Simulation summary

| Formula | Symmetry | System | Method | Remark | EA [eV] |
|---|---|---|---|---|---|
| La3CoAlS7 | P63 | (10-10) surface, ending in half a plane of Co over S, from the bulk band edges | HSE06 | - | 3.51 |
| (001)-oriented Ag$_2$Al$_2$SeS$_3$ surface | C2 | top layer S, then Al, from the bulk band edges | r2SCAN | - | 4.07 |
| (100)-oriented Ag$_5$SiO$_4$ surface | Pnnm | top layer 2 Ag, then Ag$_2$O, from the bulk band edges | r2SCAN | - | 4.55 |
| Sr5Mo2N7 | P-1 | (111) surface, ending in Sr over Sr and N, from the bulk band edges | r2SCAN | The ionisation energy lies outside the usual range, so it may be wrong | 0.19 |